Simulation summary

The W recoil in tungsten diselenide (2H polytype, bonded to 6 Se, 150-atom cell at 0 K, at r2SCAN+rVV10's lattice, kicked along [-1 0.5 0.5 0.29], 24° from pointing at a bonded neighbour, on a line that passes 1.0 Å from the Se atom 2.3 Å ahead, one trajectory after a recoil of 35.7 eV) was studied in r2SCAN molecular dynamics, where its final number of selenium vacancies (V_Se) equals 0.00, its final number of tungsten vacancies (V_W) equals 1, its number of displaced atoms remaining (interstitial, off-site or antisite) equals 3, its number of atoms that replaced another atom of the same element equals 1 and its final PKA distance d_final from its starting site equals 3.5 Å.